Calculated properties

Task: estimate the r²SCAN+rVV10//rev-vdW-DF2 result for the Ir(CH$_{2}$CHCH$_{2}$)(CO)* fragmentation step giving Ir(CH$_{2}$CHCH$_{2}$)* + CO* on an Ir(100) slab (remark: this method puts whole depositions too far uphill).
Answer: reaction energy (each species adsorbed separately) -0.08 eV

Task: estimate the r²SCAN+rVV10//rev-vdW-DF2 result for Al–C$_{2}$H$_{5}$ bond cleavage in adsorbed Al(C$_{2}$H$_{5}$), giving Al* + C$_{2}$H$_{5}$*, on Al/Ru-terminated RuAl(110) (remark: this method puts whole depositions too far uphill; the slab's lower magnetic state isn't used).
Answer: reaction energy (each species adsorbed separately) 0.06 eV

Task: estimate the r²SCAN+rVV10//rev-vdW-DF2 result for the reaction CH3C(O)CHCHCHCH* → CH2C(O)CHCHCHCH* + H* on Pt(111) (remark: not checked against measurements).
Answer: reaction energy (each species adsorbed separately) -0.22 eV

Task: estimate the optB88-vdW//rev-vdW-DF2 result for cyclo[CH(SiI$_{2}$)CHCHCHCH]* ⟶ cyclo[CH(SiI)CHCHCHCH]* + I* on Mo$_{5}$Si$_{3}$(110) with Si termination (remark: not checked against measurements; a bond is so stretched that an adsorbate may be little more than its pieces).
Answer: reaction energy (each species adsorbed separately) -0.58 eV